Computed values

ScCoCuIn (F-43m), (110) surface, 8.8 Å film
functional: N12
net magnetic moment μ: 0.0 μB/atom

hexagonal MnFe6Ge6 (P6/mmm), (10-11) surface plane, film thickness 11.3 Å
functional: DFT (LDA)
net magnetic moment μ: 0.9 μB/atom

orthorhombic iron monoaluminide (Imma)
functional: r2SCAN+rVV10
net magnetic moment μ: 1.1 μB/atom

monoclinic RbMn5S8 (C2/m)
functional: DFT (r2SCAN)
net magnetic moment μ: 1.1 μB/atom

cubic Mn3Ge (Pm-3n)
functional: TM
net magnetic moment μ: 1.0 μB/atom
observed: Mn3Ge (D0_22, I4/mmm): saturation moment per atom 0.23 μB (298 K, composition Mn3.4Ge)

tetragonal PuIr2Si2 (P4/nmm), (100) surface plane, film thickness 6.1 Å
functional: DFT (r2SCAN)
remark: not the ground state
net magnetic moment μ: 1.1 μB/atom

Cr2InCl6 (P-31m), (10-11) surface, 12.7 Å film
functional: DFT (PBEsol)
net magnetic moment μ: 0.8 μB/atom

rhombohedral CoOsF6 (R-3), (11-20) surface plane, film thickness 13.0 Å
functional: vdW-DF2
remark: doubtful
net magnetic moment μ: 0.3 μB/atom

TiRuFeGe (F-43m), (110) surface, 4.2 Å film
functional: r2SCAN+rVV10
remark: doubtful
net magnetic moment μ: 0.4 μB/atom

ZrNb2CrC4 (R3m), (11-20) surface, 7.9 Å film
functional: DFT (PBEsol)
net magnetic moment μ: 0.0 μB/atom

hexagonal MnPtGe (P-6m2), (11-20) surface plane, film thickness 6.4 Å
functional: MS-B86bl
net magnetic moment μ: 1.3 μB/atom

trigonal TlMnAsI6 (P312)
functional: hybrid DFT (HSE06)
net magnetic moment μ: 0.6 μB/atom